[r2SCAN + harmonic transition-state theory] V_O near the nitrided SiO2/polar-face 4H-SiC interface, 2.1 Å into the amorphous SiO2 from interface 1, the Si face, (0001), of 4H-SiC against nitrided SiO2, total charge +1, reaction: Si-H-Si → Si-Si + H on a nearby anion (remark: one path at one site in one model; only H's modes are counted; no tunnelling; not checked against measurements): forward kinetic isotope effect, kH/kD, at 125 °C = 1.4, forward kinetic isotope effect, kH/kD, at 400 °C = 1.4, KIE (kH/kD) of the reverse reaction at 125 °C = 3.7, KIE (kH/kD) of the reverse reaction at 400 °C = 2.2